Relaxed structures from a DFT study of an ordered monolayer of the amine C18H39N (R-NH2 → RNH2*, R = octadecyl) on bare Ti(0001)

They can include metastable forms, forms that only their symmetry keeps from distorting, and reference structures, such as a clean host or a free molecule. Many lattices were held, and may come from another functional. Learned potentials proposed many of the starting structures, and made any amorphous part.

A slab (36 C, 78 H, 2 N and 28 Ti atoms), relaxed in rev-vdW-DF2 with the first 14 atoms held:
144
Lattice="5.8552 5.0707 0 -7.319 2.5354 0 0 0 54" pbc="T T F"
Ti -2.928 1.69 1
Ti 0 1.69 1
Ti -4.391 4.226 1
Ti -1.464 4.226 1
Ti 1.464 4.226 1
Ti 4.391 4.226 1
Ti 0 6.761 1
Ti -1.464 0.845 3.313
Ti -5.855 3.381 3.313
Ti -2.928 3.381 3.313
Ti 0 3.381 3.313
Ti 2.928 3.381 3.313
Ti -1.464 5.916 3.313
Ti 1.464 5.916 3.313
Ti -4.319 4.226 5.635
Ti 0.032 6.855 5.613
Ti -2.922 1.608 5.657
Ti -1.421 4.123 5.662
Ti 1.328 4.161 5.689
Ti 4.354 4.308 5.721
Ti -0.038 1.72 5.804
Ti -1.398 5.855 7.65
Ti -2.912 3.353 7.806
Ti 2.79 3.363 7.778
Ti -5.811 3.474 7.822
Ti 1.409 5.884 7.753
Ti -1.539 0.939 8.089
Ti -0.089 3.461 8.358
H -0.579 7.217 9.849
H 4.395 4.396 10.24
N 4.792 5.354 10.224
H 0.774 1.282 10.447
H 0.025 4.911 10.387
H -1.374 4.049 10.494
C -6.953 2.8 10.602
N -0.344 3.956 10.562
H -1.629 0.866 10.858
H 2.078 2.93 11.315
H -4.597 1.666 11.408
C 0.071 3.488 11.9
H 1.919 4.592 11.88
C -6.592 2.283 11.99
H -0.288 2.454 12.04
H -4.693 3.318 11.972
C 1.581 3.556 12.083
H -1.133 6.328 12.123
C -5.073 2.301 12.183
H -0.419 4.098 12.687
H 0.239 0.368 12.769
H -2.617 1.262 13.029
H -3.294 5.091 12.974
H -2.749 2.95 13.53
C 2.007 3.142 13.49
H 3.872 4.236 13.493
C -4.623 1.867 13.575
H 1.651 2.116 13.702
C 3.517 3.211 13.71
C -3.107 1.93 13.766
H 0.876 5.912 13.786
H 1.504 3.792 14.234
H -5.108 2.512 14.335
H -1.362 4.77 14.636
H -0.645 0.957 14.665
C -3.385 5.354 15.127
H -1.521 6.453 15.14
C -2.662 1.546 15.177
H -0.795 2.644 15.16
H -3.743 4.33 15.347
C -1.152 1.622 15.391
C -1.878 5.429 15.362
H 2.839 5.595 15.409
H -3.167 2.208 15.909
H 3.418 3.476 15.854
H -6.027 3.171 16.3
H 0.556 4.44 16.278
C -0.722 1.24 16.806
H 1.153 2.323 16.796
C -1.46 5.042 16.779
H 0.413 6.127 16.776
C 0.788 1.304 17.026
H -1.824 4.021 17.006
C 0.05 5.107 17.004
H 4.77 5.291 17.037
H -1.226 1.907 17.534
H -1.967 5.707 17.506
H -4.099 2.83 17.942
H 2.481 4.1 17.917
C -6.108 3.455 18.443
H -4.223 4.521 18.43
C 0.472 4.723 18.421
H 2.355 5.791 18.406
C 1.983 4.776 18.641
H -6.481 2.439 18.676
C -4.597 3.506 18.665
H 0.1 3.707 18.654
H -0.026 5.396 19.147
H 0.713 1.593 19.169
H -2.169 2.501 19.586
H -2.906 6.299 19.566
H 4.29 5.458 20.047
C -4.178 3.126 20.085
H -2.296 4.194 20.066
C 2.403 4.395 20.059
H -4.552 2.111 20.321
C -2.667 3.18 20.307
H 2.028 3.382 20.295
C 3.914 4.444 20.284
H -4.677 3.803 20.805
H 1.905 5.072 20.782
H -0.245 2.171 21.191
H -0.985 5.963 21.228
H -6.958 2.588 21.7
C -2.238 2.806 21.726
H -0.353 3.867 21.661
C 4.325 4.07 21.707
C -0.723 2.856 21.919
H -3.373 5.593 21.945
C -1.485 6.649 21.94
H -2.61 1.794 21.97
H 3.826 4.751 22.423
H -2.726 3.488 22.451
H 1.711 1.828 22.743
H 0.918 5.608 22.883
H 1.636 3.531 23.188
H -5.031 2.237 23.343
C -0.255 2.493 23.329
C -1.08 6.278 23.367
C 1.267 2.529 23.475
H -0.627 1.486 23.594
H -1.472 5.272 23.609
C 0.431 6.305 23.593
H -0.714 3.184 24.062
H -1.57 6.97 24.08
H 2.868 5.261 24.56
C 1.759 2.181 24.878
H -4.458 4.709 24.931
H -3.093 1.909 25.008
C 0.844 5.941 25.019
H -5.917 3.722 25.188
C 2.358 5.977 25.227
H 0.454 4.938 25.266
H 1.395 2.908 25.622
H 0.357 6.635 25.728
H 2.634 5.722 26.262

A slab (28 Ti atoms), relaxed in rev-vdW-DF2 with the first 14 atoms held:
28
Lattice="-10.2465 2.5354 0 0 -5.0707 0 0 0 54" pbc="T T F"
Ti -5.855 -3.381 1
Ti -2.928 -3.381 1
Ti 0 -3.381 1
Ti -7.319 -0.845 1
Ti -4.391 -0.845 1
Ti -1.464 -0.845 1
Ti -8.783 1.69 1
Ti -1.464 -4.226 3.313
Ti -8.783 -1.69 3.313
Ti -5.855 -1.69 3.313
Ti -2.928 -1.69 3.313
Ti 0 -1.69 3.313
Ti -7.319 0.845 3.313
Ti -4.391 0.845 3.313
Ti -5.876 -3.391 5.691
Ti -2.916 -3.388 5.691
Ti -0.017 -3.405 5.69
Ti -4.392 -0.872 5.685
Ti -7.319 -0.835 5.688
Ti -1.474 -0.838 5.689
Ti -8.77 1.672 5.689
Ti -8.778 -1.71 7.82
Ti -5.858 -1.705 7.831
Ti -2.924 -1.707 7.836
Ti -0.004 -1.709 7.816
Ti -4.393 0.823 7.813
Ti -1.465 -4.245 7.853
Ti -7.324 0.827 7.856
